Computed values

According to SOGGA11-X, bromine azide in Cmc2_1, #36 (P = 4 GPa) has a theoretical direct band gap of 4.953 eV.

At the BEEF-vdW level, Sc4CoRh5Sn4 in Pm, #6 (remark: doubtful: it includes the strain energy of another functional's geometry) shows an enthalpy of formation of -0.77 eV/atom.

According to r²SCAN, BaGe2 in P-3m1 has a D(E) averaged from about 0.2 eV below to about 0.2 eV above EF of 0.096 states/eV per atom.

At the r²SCAN level, Pb2MgZnSe4 in Pm, #6 shows an enthalpy of formation of -0.81 eV/atom.

At the v2-sregTM level, Mo2NiCo in P4/mmm, #123 (constrained to the Mo2RhCo lattice) shows a D(E) averaged from about 0.2 eV below to about 0.2 eV above EF of 0.774 states/eV per atom, a spin polarization near the Fermi level of 27.82 % and a maximum spin magnetic moment on a single atom of 1.025 Bohr magnetons.

At the r2SCAN+D3(BJ) level, SnSc6Te10 in R-3m shows a theoretical direct band gap of 0.828 eV.

According to HSE06, Zr3GeO8 in I-42m, #121 (under uniaxial strain of +1.6% in the [001] direction, other dimensions fixed) has an average distance from each atom to its closest neighbor of 1.944 Å, a minimum first-shell distance around Zr of 2.042 Å and a largest Zr–ligand distance in the first coordination shell of 2.227 Å.

According to SevenNet-0 (machine-learned potential), Cu8Ge in I4/mmm has an enthalpy of formation of 0.00 eV/atom.

According to HSEsol, AuCu in Pm-3m, #221 (+2.4% (001) biaxial strain) has a theoretical E_gap of 0.00 eV.

According to r2SCAN-L, Pt3Au5 in Cmmm (remark: doubtful) has a D(E) averaged from about 0.2 eV below to about 0.2 eV above EF of 0.473 states/eV per atom.

At the optB86b-vdW level, MnPd in P4/mmm shows a net spin moment of 0.00 μB/atom.

At the HSE06 level, FrCsPtH2 in P4/nmm, #129 shows a ρ of 6.612 g/cc, an average distance from each atom to its closest neighbor of 2.281 Å, an a-axis length of 4.530 Å and a lattice constant c of 13.53 Å.

According to BEEF-vdW, Pt2PdNi4 in C2/m (spins alternating (010) planes) has a net spin moment of 0.00 μB/atom.

According to r²SCAN, AuZn2Ag in P4/mmm, #123 has a D(E) averaged from about 0.2 eV below to about 0.2 eV above EF of 0.230 states/eV per atom and an average Fermi velocity of 13.57 10⁵ m/s.

According to PBEsol, YNiGe in P6_3/mmc, #194 (constrained to the LaNiGe lattice) has an average distance from each atom to its closest neighbor of 2.638 Å and a mean distance d_avg of the 12 nearest atoms from the Y site of 3.171 Å.

According to PBEsol, AlB2-type chromium diboride (uniaxial strain ε = +1% along [0001]) has a mean ε_trans of -0.187 %.

At the PBEsol level, MnFe5Ni in R3m (remark: doubtful) shows a volume of 10.2 Å³/atom.

According to r2SCAN+D3(BJ), TiSe2 in R3m (at 0.5 GPa) (remark: doubtful) has a lattice constant c of 18.68 Å.

According to r2SCAN+D3(BJ), strontium superoxide in P2/m, #10 (remark: doubtful: it includes the strain energy of another functional's geometry) has an enthalpy of formation of -1.01 eV/atom.

At the HSE06 level, Cs2NaGaBr6 in Fm-3m, #225 shows a theoretical E_gap of 2.72 eV.

At the HSEsol level, MgZr2Pt4Zn in R-3m, #166 (R-3m ordering, 50% unlike pairs) shows a theoretical E_gap of 0.00 eV.

According to PET-OMat-S (machine-learned potential), PtFe2Ni5 in Cmmm, #65 (remark: without LO-TO splitting) has a maximum zone-center phonon frequency (no LO-TO splitting) of 266 cm⁻¹.

At the r²SCAN level, FeCo4Pt6Zn in Pmm2 shows a net spin moment of 1.10 μB/atom.

According to PBEsol, Cs2InH5 in P4/mmm, #123 has a hole eff. mass (directional harmonic avg.) of 0.672 m_0.